First-principles data

Cu2InAlS4 (I-4, no. 82) / DFT (r2SCAN) / formation energy per atom -0.81 eV/atom
Zn4ThTi5O16 (Cm) / r2SCANh / formation energy per atom -2.78 eV/atom
Na3OBr (Pm-3m) / r2SCAN+rVV10 / formation energy per atom -1.57 eV/atom
BaPd2In (Pmmn, no. 59) / DFT (r2SCAN) / formation energy per atom -0.70 eV/atom
SrAg9Zn2 (I41/amd, no. 141) / DFT-PBEsol / formation energy per atom -0.12 eV/atom
Bi3TaO7 (C2221, no. 20) / hybrid DFT (HSE06) / formation energy per atom -1.72 eV/atom
NaCuZnGa3 (C2/m) / DFT (r2SCAN) / formation energy per atom -0.14 eV/atom
LiNi4Al3 (P4/mmm) / DFT (r2SCAN) / formation energy per atom -0.49 eV/atom
ZrPd2Cu (I4/mmm, no. 139) / DFT (r2SCAN) / formation energy per atom -0.62 eV/atom
octalithium stannate (Li8SnO6) (R-3, no. 148) / hybrid DFT (HSE06) / formation energy per atom -1.92 eV/atom
La4Mg3Sn (R-3m, no. 166) / r2SCAN+rVV10 / formation energy per atom -0.32 eV/atom
CuMg2GaTe4 (I-42m, no. 121) / HSE06+D3 / formation energy per atom -0.62 eV/atom
Er3CuGe3 (C2/m) / DFT (r2SCAN) / formation energy per atom -0.85 eV/atom
Ba5P2O2 (Ima2, no. 46) / r2SCAN+rVV10 / formation energy per atom -1.95 eV/atom
scandium monocarbide (ScC) (Pnma, no. 62) / DFT (r2SCAN) / formation energy per atom -0.59 eV/atom
Na4WO5 (P-1) / DFT (r2SCAN) / formation energy per atom -2.18 eV/atom